PBEsol+U run on cubic perovskite strontium cobaltite, +2% biaxial strain in the (111) plane finished: DOS near EF (about ±0.2 eV) = 0.581 states/eV per atom, spin polarization near the Fermi level = -61.29 %, largest local magnetic moment (spin contribution) = 2.519 μ_B [experimental value: SrCoO3 (cubic perovskite, Pm-3m): ordered moment 2.5 μB (single crystal, for Co, high-pressure synthesis)]
DFT (PBEsol) run on MgCdZn2Te4 (space group Cm) finished: softest optical mode frequency at q = 0 (negative if unstable) = 30.74 cm^-1